formula, symmetry, case, theory, average volume per atom [Å3/atom]
HfZr2Pt3Zn3, Amm2, -, BEEF-vdW, 18
BeCdSe2, P-4m2, +1% biaxial strain in the (001) plane, r2SCAN+D3(BJ), 22